We ran HSE06@PBE on SnSi3 (P-4m2) (+2.25% uniaxial strain along [110], other dimensions held) and found that its theoretical band gap is 0.8 eV.

When monoclinic SiO2 (C2) (-3% [010] uniaxial strain) is calculated with GLLB-SC (remark: doubtful), the hole mass (harmonic mean over directions) is 5.345 m_e.

When gamma-Si3N4 (Fd-3m) is calculated with AM05, the energy relative to the P63/m structure is 25.57 meV/atom.

When trigonal copper indium gallium oxide Cu4InGa3O8 (P-3m1) (+3% biaxial (0001) strain at constant perpendicular cell length) is calculated with GGA-PBE, the energy relative to the unstrained cell is 16.13 meV/atom and the mean in-plane stress, positive in tension is 6.998 GPa.

We ran GGA-PBEsol on NaLiGa2Se4 (C2221) and found that its bulk modulus is 26 GPa.

When trigonal cobalt palladium silicide Co2PdSi6 (P-3m1) is calculated with PW91, the density of states within about 0.2 eV of the Fermi level is 0.249 states/eV per atom.

When tetragonal Ti2TaNbRu4 intermetallic (P4/mmm) is calculated with GGA-PBEsol, the bulk modulus is 250 GPa.

We ran GGA-PBE on trigonal Ta2Ag intermetallic (P-3m1) and found that its lowest optical phonon at the zone centre (negative if imaginary) is -28.54 cm⁻¹.

We ran GGA-PBE on a sheet of PtZrTiS6 (+1.5% biaxial strain in its plane) and found that its ionization potential is 6.3 eV.

We ran GGA-PBE on orthorhombic lutetium palladium germanide Lu4PdGe8 (Pmm2) and found that its density of states within about 0.4 eV of the Fermi level is 0.364 states/eV per atom.

When orthorhombic hafnium tin oxide HfSnO4 (Pmma) is calculated with GGA-PBEsol, the mean electron effective mass is 0.80 electron masses.

We ran GFN1-xTB (tight binding) on rock-salt TiN (Fm-3m) (+2% biaxial strain in the (110) plane, other dimensions held) and found that its energy relative to the unstrained cell is 12.63 meV/atom and its mean in-plane stress, positive in tension is 9.897 GPa.

We ran LDA on orthorhombic AgAu2Sn intermetallic (Pmm2) (+3.6% [010] uniaxial strain) and found that its volume is 18 Å³ per atom.

When a two-dimensional crystal of tin zinc sulfide SnZnS2 is calculated with HSE06@PBE, the theoretical band gap is 2.4 eV.

When monoclinic niobium oxide NbO2 (C2/m) is calculated with r²SCAN, the shortest distance from Nb to another atom is 1.778 Å.

We ran LDA on monoclinic yttrium scandium tantalum oxide YScTa2O8 (P2) (+0.75% [100] uniaxial strain) and found that its volume is 12 Å³ per atom.